HSE06 ΔSCF on r²SCAN geometries run on low-density amorphous InGaZnO4 (5.53 g/cm³), O atom (of a hydroxyl; neighbours In at 2.13 Å (which has 5 O), In at 2.16 Å (6 O); H at 0.982 Å; 0.98 Å from the defect) at interstitial H (charge -1; as a hydroxyl; nearest metals Zn at 2.3 Å, In at 2.5 Å, In at 2.6 Å, In at 3.0 Å and Ga at 3.5 Å) (remark: a learned potential made the glass; metals trap two of the electrons, and in HSE06 such forms are almost never as stable as charge +1; includes a lasting rearrangement of the glass; without the cell's charged background, about 0.2 eV higher per unit of positive charge) finished: core-level O 1s binding-energy shift (relative to its element's mean in the defect-free film) = 0.48 eV
PBEsol ΔSCF on r²SCAN+rVV10 geometries run on silanol-terminated SiO2 (α-cristobalite, (101) face) with 4.9 single ≡Si–OH sites per nm², O atom (in C4H12NO3Si; bonded to 2 O) of the adsorbed product of the step O-SiMe2(NMe2)* + O3 → O-SiMe2(NMeCH2-OOOH)* (earlier: SiMe2(NMe2)2 binds at O-H and loses NMe2 as HNMe2), at a coverage of 0.61/nm² (remark: not checked against measurements; the product may have lower forms; less sure, as electrons probably drifted into a level that the hole pulls down) finished: core-level O 1s binding-energy shift (relative to O bonded to 2 O in gaseous O3) = -6.38 eV